Q: What does DFT (PBEsol) give for the (001) surface of In$_{2}$IrO$_{6}$ (space group P4$_{2}$/mnm, No. 136) (4.9 Å thick) (remark: doubtful)?
A: The work function is 4.7 eV.

Task: estimate the HSEsol result for the (110) surface of Ag$_{4}$Al$_{3}$Cu (space group P2/m, No. 10) (12.3 Å thick).
Answer: work function 4.6 eV

Task: estimate the r²SCAN+rVV10 result for the (110) surface of Ga$_{4}$NiTi$_{5}$ (space group P4/mmm, No. 123) (3.9 Å thick).
Answer: work function 3.9 eV

Q: What does BEEF-vdW give for neutral I on the Tl site (ITl) in a sheet of ILaTl (periodic cell with 24 atoms) (remark: doubtful)?
A: The work function is 4.3 eV.

Q: What does HSE06 hybrid DFT give for the (100) surface of CoSn$_{2}$ (cobalt distannide) (space group I4/mcm, No. 140) (6.3 Å thick)?
A: The work function is 4.3 eV.

Q: What does SOGGA give for a thin (110)-oriented layer of Cu$_{5}$Mg (film thickness ~10 Å, {311}-oriented with respect to the parent cubic axes, Ag in place of the outermost Cu)?
A: The work function is 4.3 eV.

Q: What does r2SCAN meta-GGA give for the (010) surface of Pt5NiGeSi2 (space group Amm2) (5.8 Å film)?
A: The work function is 5.2 eV.

Task: estimate the DFT (PBEsol) result for the (010) surface of Bi$_{2}$InSbTe$_{6}$ (space group Imm2, No. 44) (9.5 Å thick) (remark: doubtful: the cells may differ in a second way, such as a distortion that only some of them made, so their differences needn't come from the stated change).
Answer: work function 4.3 eV